DFT results

crystal  space group  system  method  remark  result  experiment
(11-20)-oriented SrBiSbO6 surface  P312  d_slab = 8.2 Å  DFT-PBEsol  -  electron affinity (EA) 5.89 eV  -
gamma-stannous fluoride  P41212  -  DFT-PBE  doubtful: it includes the strain energy of another functional's geometry  enthalpy of formation -2.25 eV/atom  SnF2 (C2/c): formation enthalpy = -648.5 kJ/mol (298.15 K)
Sb2Se2Te  -  2D slab, -1.5% in-plane biaxial strain  WC  doubtful  ionization potential 5.56 eV  -
Sc2In3Al3N8  Cmm2  neutral Al vacancy defect (site 2 of 2), calculated in a cell of 32 atoms  DFT-PBE  -  average outward displacement of the defect's nearest neighbors 0.481 Å; maximum host-atom displacement Δr_max 0.534 Å  -